Computed values

r2SCAN+rVV10//rev-vdW-DF2 run on C2H4* + O* -> CH2CH* + OH* on Ir (211) (remark: not checked against measurements) finished: reaction energy E_rxn, non-interacting separate adsorbates = -0.18 eV
HSE06-D3(BJ)//r2SCAN+rVV10 run on Si(100)-(2×1):H with one H on each dimer atom, etch step F2(g) → F (on a further Si and a further Si) + F (on the site's own Si), with the surface's Si-Si and Si-Si parted (the first reaction of F2 near the Si-Si dimer bond of (*O)(*Si)(*SiH)SiH; O inserted in one of its back bonds), A = 1.18 nm² per surface cell (remark: not checked against measurements) finished: energy of the product relative to the separated reactants = -6.00 eV
RPBE//rev-vdW-DF2 run on Me-amd* + SiH2* formation from SiH2N(C(CH3)(NCH3))(CH3)* on (111)-oriented, Si-terminated CoSi2, Me-amd: N,N'-dimethylacetamidinate (remark: not checked against measurements) finished: reaction energy E_rxn, non-interacting separate adsorbates = 0.24 eV
rev-vdW-DF2//r2SCAN+rVV10 run on clean Ru(0001) surface, reaction Hf(NMe2)4 → Hf(NMe2)3* + NMe2* (Hf(NMe2)4 = tetrakis(dimethylamido)hafnium), slab cell with a surface area of 1.01 nm² (remark: not checked against measurements) finished: final-state energy with products adsorbed, relative to reactants at infinite separation = -3.24 eV
rev-vdW-DF2 run on CH3CH* + O* -> CH2CH* + OH* on Mo (111) (remark: not checked against measurements) finished: reaction energy E_rxn, non-interacting separate adsorbates = 0.19 eV
rev-vdW-DF2 run on IrH(PF3)4* ⟶ Ir(PF3)4* + H* at the Si-terminated (011) facet of IrSi (lattice constants b < a < c) (remark: this method puts whole depositions too far uphill) finished: reaction energy E_rxn, non-interacting separate adsorbates = -0.49 eV
optB88-vdW//r2SCAN+rVV10 run on amorphous HfO2 with 6.7 OH per nm², reaction O-[C6H11]* + HfCp(NMe2)3 → O-Hf(C5H5)(NMe2)2* + [C6H11]NMe2 (HfCp(NMe2)3 = (cyclopentadienyl)tris(dimethylamido)hafnium) at a full inhibitor layer of 3-hexyne (bound by hexyne + H* → C6H11*; 2.5 per nm²), 1.19 nm² cell (remark: not checked against measurements; one patch of a glass that a learned potential made; the separated products may be too high) finished: reaction energy including product desorption, relative to the separated reactants = -0.25 eV
r2SCAN+rVV10//rev-vdW-DF2 run on O-assisted conversion of the EtCp ligand on Rh(111) (EtCp* + O* → cyclo[C(CHCH3)CHCHCHCH]* + OH*) (remark: not checked against measurements; the slab's lower magnetic state isn't used) finished: reaction energy E_rxn, non-interacting separate adsorbates = -0.27 eV
r2SCAN+rVV10//rev-vdW-DF2 run on reaction of adsorbed cyclo[C(CHCH)CHCHCHCH] with adsorbed O to adsorbed cyclo[C(CHC)CHCHCHCH] and OH on Co(0001) (remark: not checked against measurements; its magnetic state may differ from rev-vdW-DF2's) finished: reaction energy E_rxn, non-interacting separate adsorbates = 0.19 eV
RPBE//rev-vdW-DF2 run on the reaction CH3CH* → CH3* + CH* on Si-terminated TiSi(210) (axes b < c < a) (remark: not checked against measurements) finished: reaction energy E_rxn, non-interacting separate adsorbates = 0.63 eV
r2SCAN+rVV10 run on clean W(110) surface, reaction [C5H14NSi]* + TaCl5 → Cl* + [C5H14NSi]TaCl4* at a full inhibitor layer of (dimethylamino)trimethylsilane (bound by SiMe3(NMe2) → SiC5H14N* + ½ H2; 2.0 per nm²), slab cell with a surface area of 1.48 nm² (remark: not checked against measurements; other bonds change too) finished: final-state energy with products adsorbed, relative to reactants at infinite separation = -2.01 eV
r2SCAN+rVV10 run on Al(111) with a terrace Br density of 0.9 per nm², etch step *AlBr + *Br → AlBr2(g) (the Al is an adatom, and takes Br from the terrace), A = 1.10 nm² per surface cell (remark: not checked against measurements; the open-shell product is less sure) finished: net reaction energy after product desorption = 1.98 eV, desorption energy of the volatile product = 2.29 eV